{"formula": "Cs2K2P2Zn", "sg": "R-3m, rhombohedral", "case": "(11-20) in-plane biaxial strain of -0.75%", "xc": "r²SCAN", "volume [Å³ per atom]": 38.3}
{"formula": "Cd2Hg2SSe3", "sg": "P3m1, trigonal", "xc": "LDA", "volume [Å³ per atom]": 26.6}
{"formula": "PtSi2SrZn", "sg": "F222, orthorhombic", "xc": "HSE06", "volume [Å³ per atom]": 18.4}
{"formula": "Ag2MgSe4Sn", "sg": "I-4, tetragonal", "xc": "LDA", "volume [Å³ per atom]": 25.8}